Computed values

We ran PET-MAD-S 1.6 (machine-learned potential) on tetragonal Ta5Nb4Ru (space group #123) and found that its Hill shear modulus is 46.60 GPa, its modulus of elasticity (Hill average) is 125.8 GPa, its single-crystal elastic constant C11 is 207.7 GPa, its single-crystal elastic constant C12 is 120.4 GPa, its single-crystal elastic constant C13 is 102.1 GPa and its single-crystal elastic constant C33 is 198.9 GPa.
When Zr4VIrGa2 (space group I4/mmm) is calculated with SevenNet-0 (machine-learned potential), the Hill shear modulus is 27.79 GPa, the modulus of elasticity (Hill average) is 77.71 GPa, the single-crystal elastic constant C11 is 174.4 GPa, the single-crystal elastic constant C12 is 95.23 GPa, the single-crystal elastic constant C13 is 115.0 GPa and the single-crystal elastic constant C33 is 146.5 GPa.
We ran PBEsol on cubic CsVN2 (space group #227) and found that its Hill shear modulus is 44.88 GPa, its modulus of elasticity (Hill average) is 118.9 GPa, its Poisson's ratio (Hill) is 0.325, its longitudinal wave velocity of the polycrystalline aggregate is 5.904 km/s, its polycrystalline transverse sound velocity is 3.008 km/s and its elastic Debye temperature θD is 384.8 K.
When RbKAuAs (space group Ama2) is calculated with PBEsol, the Hill shear modulus is 9.27 GPa, the modulus of elasticity (Hill average) is 24.29 GPa, the Poisson's ratio (Hill) is 0.310, the longitudinal wave velocity of the polycrystalline aggregate is 2.491 km/s and the polycrystalline transverse sound velocity is 1.307 km/s.
When orthorhombic CsLu2Br7 (space group #65) is calculated with PBEsol, the Hill shear modulus is 15.44 GPa, the modulus of elasticity (Hill average) is 39.66 GPa, the max. Γ phonon freq. (computed cell) is 183.2 cm⁻¹, the Poisson's ratio (Hill) is 0.284, the longitudinal wave velocity of the polycrystalline aggregate is 3.160 km/s and the polycrystalline transverse sound velocity is 1.734 km/s.
When Ti2TaNb3Mn6 (space group I4mm) is calculated with MACE-MPA-0 (machine-learned potential), the Hill shear modulus is 83.78 GPa, the modulus of elasticity (Hill average) is 223.7 GPa, the max. Γ phonon freq. (computed cell) is 286.6 cm⁻¹, the mixing energy relative to TiNb2Mn3 and TiTa2Mn3 in the P4/mmm structure is -1.317 meV atom⁻¹, the Poisson's ratio (Hill) is 0.335 and the longitudinal wave velocity of the polycrystalline aggregate is 6.227 km/s.
When HfSb3 (space group Cmcm) is calculated with PET-OMat-S (machine-learned potential), the Hill shear modulus is 33.81 GPa, the modulus of elasticity (Hill average) is 89.18 GPa, the max. Γ phonon freq. (computed cell) is 166.0 cm⁻¹, the Poisson's ratio (Hill) is 0.319, the longitudinal wave velocity of the polycrystalline aggregate is 3.754 km/s and the polycrystalline transverse sound velocity is 1.936 km/s.
We ran PET-MAD-S 1.6+D3(BJ) (machine-learned potential) on Cs2MgSnTe4 (space group I-42m) and found that its Hill shear modulus is 10.57 GPa, its modulus of elasticity (Hill average) is 26.59 GPa, its single-crystal elastic constant C11 is 31.43 GPa, its single-crystal elastic constant C12 is 11.43 GPa, its single-crystal elastic constant C13 is 8.09 GPa and its single-crystal elastic constant C33 is 48.70 GPa.
We ran MACE-MPA-0 (machine-learned potential) on Mn3NiSe6 (space group R-3) and found that its Hill shear modulus is 20.33 GPa, its modulus of elasticity (Hill average) is 52.82 GPa, its single-crystal elastic constant C11 is 81.94 GPa, its single-crystal elastic constant C12 is 27.88 GPa, its single-crystal elastic constant C13 is 29.77 GPa and its single-crystal elastic constant C33 is 59.48 GPa.
When monoclinic Ta5V4Mo (space group #8) is calculated with MACE-MPA-0 (machine-learned potential), the Hill shear modulus is 47.39 GPa, the modulus of elasticity (Hill average) is 131.7 GPa, the max. Γ phonon freq. (computed cell) is 212.1 cm⁻¹, the mixing energy relative to V9Mo and Ta9Mo in the C2/m structure is 22.86 meV atom⁻¹, the Poisson's ratio (Hill) is 0.389 and the longitudinal wave velocity of the polycrystalline aggregate is 4.574 km/s.
We ran SevenNet-0 (machine-learned potential) on monoclinic VCo2Ni3 (space group #8) and found that its Hill shear modulus is 56.45 GPa, its modulus of elasticity (Hill average) is 152.4 GPa, its max. Γ phonon freq. (computed cell) is 278.4 cm⁻¹, its mixing energy relative to VNi5 and VCo5 in the C2/m structure is 32.95 meV atom⁻¹, its Poisson's ratio (Hill) is 0.350 and its longitudinal wave velocity of the polycrystalline aggregate is 5.290 km/s.
We ran SevenNet-l3i5+D3(BJ) (machine-learned potential) on rhombohedral scandium(III) selenide (Sc2Se3) (space group #167) and found that its Hill shear modulus is 23.72 GPa, its modulus of elasticity (Hill average) is 64.21 GPa, its single-crystal elastic constant C11 is 101.6 GPa, its single-crystal elastic constant C12 is 57.58 GPa, its single-crystal elastic constant C13 is 58.78 GPa and its single-crystal elastic constant C33 is 105.3 GPa.
We ran MACE-MPA-0+D3(BJ) (machine-learned potential) on monoclinic ZrTeSe4 (space group #12) and found that its Hill shear modulus is 13.73 GPa, its modulus of elasticity (Hill average) is 35.46 GPa and its Poisson's ratio (Hill) is 0.291.
We ran PET-MAD-S 1.6 (machine-learned potential) on orthorhombic Ga2Al3As4Sb (space group #44) and found that its Hill shear modulus is 37.68 GPa, its modulus of elasticity (Hill average) is 94.48 GPa, its Poisson's ratio (Hill) is 0.254, its calculated Vickers hardness (empirical relation) is 5.690 GPa, its longitudinal wave velocity of the polycrystalline aggregate is 5.077 km/s and its polycrystalline transverse sound velocity is 2.917 km/s.
We ran PET-OMat-S (machine-learned potential) on monoclinic Co8Pt3 (space group #12) and found that its Hill shear modulus is 90.22 GPa, its modulus of elasticity (Hill average) is 212.4 GPa, its Poisson's ratio (Hill) is 0.177, its longitudinal wave velocity of the polycrystalline aggregate is 4.207 km/s, its polycrystalline transverse sound velocity is 2.634 km/s and its elastic Debye temperature θD is 374.5 K.
When Co3Ag3Cu (space group R3m) is calculated with PET-OMat-S (machine-learned potential), the Hill shear modulus is 42.16 GPa, the modulus of elasticity (Hill average) is 113.8 GPa, the single-crystal elastic constant C11 is 210.7 GPa, the single-crystal elastic constant C12 is 104.0 GPa, the single-crystal elastic constant C13 is 77.95 GPa and the single-crystal elastic constant C33 is 197.2 GPa.
We ran PET-OMat-S (machine-learned potential) on monoclinic Nb2TaMo2W4 (space group #12) and found that its Hill shear modulus is 89.09 GPa, its modulus of elasticity (Hill average) is 238.5 GPa, its max. Γ phonon freq. (computed cell) is 247.0 cm⁻¹, its mixing energy relative to Nb2TaW6 and Nb2TaMo6 in the C2/m structure is -1.977 meV atom⁻¹, its Poisson's ratio (Hill) is 0.338 and its longitudinal wave velocity of the polycrystalline aggregate is 5.048 km/s.
When orthorhombic NaLi2AgI4 (space group #39) is calculated with PET-MAD-S 1.6 (machine-learned potential), the Hill shear modulus is 3.12 GPa, the modulus of elasticity (Hill average) is 8.80 GPa, the Poisson's ratio (Hill) is 0.409, the longitudinal wave velocity of the polycrystalline aggregate is 2.319 km/s, the polycrystalline transverse sound velocity is 0.908 km/s and the elastic Debye temperature θD is 93.01 K.
We ran MACE-MPA-0 (machine-learned potential) on monoclinic SrTcO3 (space group #12) and found that its Hill shear modulus is 34.57 GPa, its modulus of elasticity (Hill average) is 89.78 GPa, its Poisson's ratio (Hill) is 0.299, its longitudinal wave velocity of the polycrystalline aggregate is 4.950 km/s, its polycrystalline transverse sound velocity is 2.652 km/s and its elastic Debye temperature θD is 351.6 K.
When Y4Pt6ZnPdCd4 (space group Cm) is calculated with PET-MAD-S 1.6 (machine-learned potential), the Hill shear modulus is 34.34 GPa, the modulus of elasticity (Hill average) is 92.90 GPa, the max. Γ phonon freq. (computed cell) is 195.3 cm⁻¹, the mixing energy relative to Y2Pt3PdCd2 and Y2Pt3ZnCd2 in the P3m1 structure is -1.779 meV atom⁻¹, the Poisson's ratio (Hill) is 0.353 and the longitudinal wave velocity of the polycrystalline aggregate is 3.685 km/s.
We ran MACE-MPA-0 (machine-learned potential) on triclinic Bi8S9O3 (space group #1) and found that its Hill shear modulus is 5.44 GPa, its modulus of elasticity (Hill average) is 14.82 GPa, its max. Γ phonon freq. (computed cell) is 467.1 cm⁻¹, its Poisson's ratio (Hill) is 0.363, its longitudinal wave velocity of the polycrystalline aggregate is 1.970 km/s and its polycrystalline transverse sound velocity is 0.914 km/s.
When tetragonal cesium silver bismuth chloride (Cs2AgBiCl6) (space group #87) is calculated with PBEsol, the Hill shear modulus is 7.26 GPa, the modulus of elasticity (Hill average) is 20.08 GPa, the single-crystal elastic constant C11 is 37.89 GPa, the single-crystal elastic constant C12 is 21.78 GPa and the single-crystal elastic constant C13 is 23.83 GPa.
We ran PET-OMat-S (machine-learned potential) on tetragonal AuCu4 (space group #87) and found that its Hill shear modulus is 34.16 GPa, its modulus of elasticity (Hill average) is 94.76 GPa, its single-crystal elastic constant C11 is 178.6 GPa, its single-crystal elastic constant C12 is 109.7 GPa, its single-crystal elastic constant C13 is 130.4 GPa and its single-crystal elastic constant C33 is 159.1 GPa.
When AgAlSeS (space group I212121) is calculated with PET-OMat-S (machine-learned potential) (remark: doubtful: the cell is unstable against strain in DFT), the Hill shear modulus is 19.35 GPa, the modulus of elasticity (Hill average) is 52.13 GPa, the Poisson's ratio (Hill) is 0.347, the longitudinal wave velocity of the polycrystalline aggregate is 4.346 km/s, the polycrystalline transverse sound velocity is 2.104 km/s and the elastic Debye temperature θD is 246.3 K.